Calculated properties

Crystal & Symmetry & Case & Theory & Result \\
\hline
NbMoAs2 & P21/m & (011) surface & r2SCAN & surface energy per unit area 1.38 J m⁻² \\
CaY₃Co₄C₄ & #111 & - & r2SCAN & atomic volume 15.4 Å^3/atom \\